SbS in P-3m1 / Boltzmann transport at a constant relaxation time (r²SCAN's bands fitted to HSE06's, with spin-orbit coupling) / n-type PF_max (300 K, τ = 10 fs): 6.1 μW/(cm K²) / n-type PF_max (best axis, 300 K, τ = 10 fs): 9.3 μW/(cm K²) / intrinsic (undoped) thermoelectric power at 300 K: -93 μV K⁻¹ / n-type conductivity mass at 300 K and a doping level of 10²⁰ cm⁻³: 0.27 mₑ / Seebeck coefficient at 300 K and an electron concentration of 10²⁰ cm⁻³ in the constant relaxation time approximation: -36 μV K⁻¹ / hole conductivity effective mass m*<sub>c</sub> (p = 10²⁰ cm⁻³, T = 300 K): 0.78 mₑ
ordered Sn<sub>0.75</sub>Ge<sub>0.25</sub> in P2/c, temperature: 300, bands: hse06, doping: 20 / Boltzmann transport at a constant relaxation time (r²SCAN's bands fitted to HSE06's, with spin-orbit coupling) / n-type PF_max (300 K, τ = 10 fs): 0.9 μW/(cm K²) / n-type PF_max (best axis, 300 K, τ = 10 fs): 1.0 μW/(cm K²) / peak σS² along the most favorable axis relative to σS² along the least favorable axis at equal n-type doping (300 K): 1.2 / thermopower at 300 K for hole doping of 10²⁰ cm⁻³ within the constant scattering time approximation: 62 μV K⁻¹ / hole conductivity effective mass m*<sub>c</sub> (p = 10²⁰ cm⁻³, T = 300 K): 0.42 mₑ / Fermi surface complexity factor at 300 K for a hole concentration of 10²⁰ cm⁻³: 1.1